Computed values

When ScHfN2 (scandium hafnium nitride) (space group #166) is calculated with r²SCAN, the volume is 11.5 Å³ per atom.